crystal; case; theory; remark; tensile surface stress along the 5.90 Å in-plane lattice vector (compression negative) [N/m]; surface stress f_⊥ (perpendicular to the 5.90 Å cell edge, positive for tension) [N/m]; magnitude of the surface shear stress along the 5.90 Å cell edge [N/m]
unsupported (110) slab of rutile TiO2 (space group P42/mnm) containing 4 cation layers; 2×1 cell, with 2 × (O replaced by 2 F) on each face per 38 Å² cell; r2SCAN+rVV10; not checked against measurements; 0.04; 2.19; 0.00